First-principles data

HSE06-D3(BJ) on r2SCAN+rVV10 geometries gives a bilayer of H-WSTe (Te-W-S from the bottom) on H-WSTe (S-W-Te from the bottom) midway between AbA BaB and AbA CbC stacking (stacking written from the bottom layer up, anion sites capitalized) (remark: not checked against measurements; sensitive to the layer spacing, which this method didn't relax) an energy difference ΔE with respect to the AbA BaB stacking order of 76.67 meV per unit cell.